Simulation summary

Calculations on a (1 0 0) slab of Co$_2$NiAl (space group I4/mmm) (5.3 Å film) with DFT (PBE) yield a magnetic moment per atom of 0.80 Bohr magnetons per atom.